Computed values

Calculations on the reaction Si-O + CH3OH → Si-OCH3 + H-O of one molecule with one Si-O bond in amorphous phase of La2Si2O7 (at one 1.66 Å bond picked as typical, with the attacked Si bonded to 4 O, and the leaving O to 2 Si at an angle of 118° to the bond, before the molecule comes) with r²SCAN+rVV10 (remark: a learned potential made the glass) yield a net Bader charge of the silicon atom under attack of 3.21 e and a q_Bader(leaving O) of -1.65 e.
Calculations on the reaction Si-O + HCl → Si-Cl + H-O of one molecule with one Si-O bond in borosilicate glass with an atomic ratio B:Si = 4:15 (modeled as Si30B8O72) (at one 1.63 Å bond picked for a low product, with the attacked Si bonded to 4 O, and the leaving O to 1 B and 1 Si at an angle of 137° to the bond, at the transition state) with r²SCAN+rVV10 (remark: the glass is a bond-switching model) yield a net Bader charge of the silicon atom under attack of 3.23 e, a q_Bader(leaving O) of -1.54 e, a net Bader charge on the reacting molecule's Cl of -0.64 e and a net Bader charge on the transferring H of 0.58 e.
With r²SCAN+rVV10, we obtain for the reaction Si-CH3 + HBr → Si-Br + CH4 of one molecule with one Si-CH3 bond in organosilicate glass (SiCOH) with CH3/Si = 1 (Si22C22O33H66 model) (at one 1.84 Å bond picked as typical, with the attacked Si bonded to O at 1.62, O at 1.63, O at 1.63 and C at 1.84 Å, and the leaving C to 3 H and 1 Si at angles of 111°, 111° and 111° to the bond, at the transition state) (remark: the glass is a bond-switching model) a net Bader charge of the silicon atom under attack of 3.16 e, a q_Bader(leaving C) of -0.40 e, a net Bader charge on the reacting molecule's Br of -0.66 e and a net Bader charge on the transferring H of 0.03 e.
Calculations on the reaction Si-Si + HBr → Si-Br + H-Si of one molecule with one Si-Si bond in H12Si108 model of a-Si:H with 10% H (at one 2.29 Å bond picked as typical, with the attacked Si bonded to 1 H and 3 Si, and the leaving Si to 4 Si at angles of 103°, 113° and 123° to the bond, before the molecule comes) with r²SCAN+rVV10 (remark: a learned potential made the glass) yield a net Bader charge of the silicon atom under attack of 0.36 e and a q_Bader(leaving Si) of -0.02 e.
Calculations on the reaction Si-O + H2 → Si-H + H-O of one molecule with one Si-O bond in amorphous phase of Al2SiO5 (at one 1.62 Å bond picked as typical, with the attacked Si bonded to 5 O, and the leaving O to 1 Si and 2 Al at angles of 93° and 132° to the bond, with the molecule beside it, before it reacts) with r²SCAN+rVV10 (remark: a learned potential made the glass) yield a net Bader charge of the silicon atom under attack of 3.24 e, a q_Bader(leaving O) of -1.65 e, a QTAIM charge of the molecule's attacking H atom of -0.02 e and a net Bader charge on the transferring H of 0.02 e.
With r²SCAN+rVV10, we obtain for the reaction Si-O + CH3OH → Si-OCH3 + H-O of one molecule with one Si-O bond in Si30C10O55H30 supercell representing OSG (SiCOH) with 1 terminal methyl per 3 Si (at one 1.62 Å bond picked as typical, with the attacked Si bonded to 4 O, and the leaving O to 2 Si at an angle of 136° to the bond, before the molecule comes) (remark: the glass is a bond-switching model) a net Bader charge of the silicon atom under attack of 3.27 e and a q_Bader(leaving O) of -1.63 e.
With r²SCAN+rVV10, we obtain for the reaction Si-O + CH3OH → Si-OCH3 + H-O of one molecule with one Si-O bond in amorphous phase of Si2N2O (at one 1.64 Å bond picked as typical, with the attacked Si bonded to 1 O and 3 N, and the leaving O to 2 Si at an angle of 128° to the bond, at the transition state) (remark: a learned potential made the glass; the attacked bond doesn't fully break) a net Bader charge of the silicon atom under attack of 3.09 e, a q_Bader(leaving O) of -1.53 e, a net Bader charge on the reacting molecule's O of -1.34 e and a net Bader charge on the transferring H of 0.64 e.
With r²SCAN+rVV10, we obtain for the reaction Si-H + HCl → Si-Cl + H2 of one molecule with one Si-H bond in Si-rich a-SiN:H with 13 at.% H (Si52N56H16 model) (at one 1.48 Å bond picked for a low transition state, with the attacked Si bonded to 1 H and 3 N, and the leaving H to 1 Si, before the molecule comes) (remark: the glass is a bond-switching model) a net Bader charge of the silicon atom under attack of 2.98 e and a q_Bader(leaving H) of -0.67 e.
With r²SCAN+rVV10, we obtain for the reaction Si-O + HBr → Si-Br + H-O of one molecule with one Si-O bond in amorphous SiO2 of ordinary density, built by bond switching (at one 1.63 Å bond picked for a low product, with the attacked Si bonded to 4 O, and the leaving O to 2 Si at an angle of 133° to the bond, before the molecule comes) (remark: the glass is a bond-switching model) a net Bader charge of the silicon atom under attack of 3.26 e and a q_Bader(leaving O) of -1.63 e.
With r²SCAN+rVV10, we obtain for the reaction Si-OH + CH3OH → Si-OCH3 + H2O of one molecule with one Si-OH bond in amorphous SiO2 with one OH group to six Si (modelled as Si36O75H6) (at one 1.61 Å bond picked for a low transition state, with the attacked Si bonded to 4 O, and the leaving O to 1 H and 1 Si at an angle of 120° to the bond, before the molecule comes) (remark: the glass is a bond-switching model) a net Bader charge of the silicon atom under attack of 3.26 e and a q_Bader(leaving O) of -1.46 e.
With r²SCAN+rVV10, we obtain for the reaction Si-H + H2S → Si-SH + H2 of one molecule with one Si-H bond in amorphous hydrogenated silicon carbide (a-SiC:H) containing 42 at.% hydrogen (Si40C44H60 model) (at one 1.49 Å bond picked for a low transition state, with the attacked Si bonded to 1 H and 3 C, and the leaving H to 1 Si, at the transition state) (remark: the glass is a bond-switching model) a net Bader charge of the silicon atom under attack of 2.68 e, a q_Bader(leaving H) of -0.30 e, a net Bader charge on the reacting molecule's S of -0.45 e and a net Bader charge on the transferring H of 0.13 e.
With r²SCAN+rVV10, we obtain for the reaction Si-O + H2 → Si-H + H-O of one molecule with one Si-O bond in amorphous phase of Hf2Si2O5N2 (at one 1.59 Å bond picked as typical, with the attacked Si bonded to 2 O and 2 N, and the leaving O to 1 Si and 1 Hf at an angle of 171° to the bond, at the transition state) (remark: a learned potential made the glass; other bonds change too; the attacked bond doesn't fully break) a net Bader charge of the silicon atom under attack of 3.13 e, a q_Bader(leaving O) of -1.43 e, a QTAIM charge of the molecule's attacking H atom of -0.63 e and a net Bader charge on the transferring H of 0.54 e.
With r²SCAN+rVV10, we obtain for the reaction Si-O + HF → Si-F + H-O of one molecule with one Si-O bond in amorphous phase of Na2Si2O5 (at one 1.64 Å bond picked as typical, with the attacked Si bonded to 4 O, and the leaving O to 2 Si at an angle of 130° to the bond, at the transition state) (remark: a learned potential made the glass; other bonds change too; the highest of 2 saddles) a net Bader charge of the silicon atom under attack of 3.23 e, a q_Bader(leaving O) of -1.54 e, a net Bader charge on the reacting molecule's F of -0.86 e and a net Bader charge on the transferring H of 0.68 e.
With r²SCAN+rVV10, we obtain for the reaction Si-C + H2S → Si-SH + H-C of one molecule with one Si-C bond in Si40O40N18C10H14 model of amorphous SiOCN with 11 at.% hydrogen (at one 2.03 Å bond picked for a low transition state, with the attacked Si bonded to 1 O, 1 N and 2 C, and the leaving C to 4 Si at angles of 99°, 115° and 116° to the bond, in the product) (remark: the glass is a bond-switching model) a net Bader charge of the silicon atom under attack of 2.90 e, a q_Bader(leaving C) of -2.19 e, a net Bader charge on the reacting molecule's S of -0.59 e and a net Bader charge on the transferring H of 0.09 e.
With r²SCAN+rVV10, we obtain for the reaction Si-O + HBr → Si-Br + H-O of one molecule with one Si-O bond in amorphous phase of MgSiO3 (at one 1.64 Å bond picked for a low transition state, with the attacked Si bonded to 4 O, and the leaving O to 1 Si and 2 Mg at angles of 116° and 134° to the bond, at the transition state) (remark: a learned potential made the glass; other bonds change too; the highest of 2 saddles; a higher saddle may lie on the way) a net Bader charge of the silicon atom under attack of 3.23 e, a q_Bader(leaving O) of -1.63 e, a net Bader charge on the reacting molecule's Br of -0.18 e and a net Bader charge on the transferring H of 0.15 e.
With r²SCAN+rVV10, we obtain for the reaction Si-N + HBr → Si-Br + H-N of one molecule with one Si-N bond in Si28B24N54C8H10 model of amorphous SiBCN with 8 at.% hydrogen (at one 1.69 Å bond picked as typical, with the attacked Si bonded to 3 N and 1 C, and the leaving N to 1 H and 2 Si at angles of 110° and 123° to the bond, before the molecule comes) (remark: the glass is a bond-switching model) a net Bader charge of the silicon atom under attack of 3.06 e and a q_Bader(leaving N) of -2.05 e.